Computed values

cubic Ne (Im-3m, No. 229), under biaxial strain of +2% in the (001) plane by HSE06+D3 (remark: doubtful: two programs disagree under rVV10) -> hole eff. mass (directional harmonic avg.) 5.793 m0
orthorhombic Rh5Cu3 (Cmmm, No. 65) by MACE-MPA-0 (machine-learned potential) -> VRH shear modulus G 77.37 GPa, modulus of elasticity (Hill average) 204.7 GPa, Hill-averaged Poisson ratio 0.323, speed of sound (longitudinal, polycrystalline) 5.225 km/s, transverse sound velocity v_t of the polycrystalline aggregate 2.671 km/s, Debye characteristic temperature from elastic data 374.2 K